DFT results

Crystal	Symmetry	System	Method	Result
Sc2O3	C2/m	(100) surface, 5.6 Å film	DFT-PBEsol	mean distance to the nearest neighbour 2.022 Å; distance between the film's outermost nuclei 4.269 Å; shortest distance between two atoms 2.004 Å
NbHfCN(110) slab	P4/mmm, #123	6.7 Å film	DFT-PBE	mean distance to the nearest neighbour 2.192 Å; distance between the film's outermost nuclei 4.760 Å; shortest distance between two atoms 2.090 Å
IrSbS(100) slab	Pmn2_1, #31	7.7 Å film	DFT (LDA)	mean distance to the nearest neighbour 2.351 Å; distance between the film's outermost nuclei 5.941 Å; shortest distance between two atoms 2.208 Å
B2NP(11-20) slab	R3m, #160	8.7 Å film	DFT-PBEsol	mean distance to the nearest neighbour 1.631 Å; distance between the film's outermost nuclei 8.108 Å; shortest distance between two atoms 1.482 Å
VTiGe2Si2(110) slab	F222, #22	4.2 Å film	DFT-PBE	mean distance to the nearest neighbour 2.527 Å; distance between the film's outermost nuclei 3.015 Å; shortest distance between two atoms 2.469 Å
Ni2HfSb(10-10) slab	P6_3/mmc, #194	11.0 Å film	DFT-PBE	mean distance to the nearest neighbour 2.511 Å; distance between the film's outermost nuclei 9.392 Å; shortest distance between two atoms 2.364 Å
Zn3Li(0001) slab	P6_3/mmc, #194	8.6 Å film	DFT-r2SCAN	mean distance to the nearest neighbour 2.687 Å; distance between the film's outermost nuclei 7.100 Å; shortest distance between two atoms 2.681 Å
ordered GaTe0.5Se0.5	R3m, #160	atomically thin sheet, 3 layers	r2SCAN+D3(BJ)	mean distance to the nearest neighbour 2.497 Å; height between the outermost atoms 21.39 Å; mean spacing of the layers 8.274 Å
nickel antimony sulfide(001) slab	P2_13, #198	5.9 Å film	DFT-r2SCAN	mean distance to the nearest neighbour 2.342 Å; distance between the film's outermost nuclei 4.485 Å; shortest distance between two atoms 2.218 Å
ordered Hf0.5Zr0.5N(010) slab	C2/m, #12	7.9 Å film	DFT-PBE	mean distance to the nearest neighbour 2.172 Å; distance between the film's outermost nuclei 6.243 Å; shortest distance between two atoms 2.072 Å
body-centered tetragonal indium(110) slab	-	13.5 Å film	DFT-PBEsol	mean distance to the nearest neighbour 3.227 Å; distance between the film's outermost nuclei 10.86 Å; shortest distance between two atoms 3.226 Å
Hg3S2Se	I-4m2	(100) surface, 6.3 Å film	DFT-PBEsol	mean distance to the nearest neighbour 2.518 Å; distance between the film's outermost nuclei 4.704 Å; shortest distance between two atoms 2.471 Å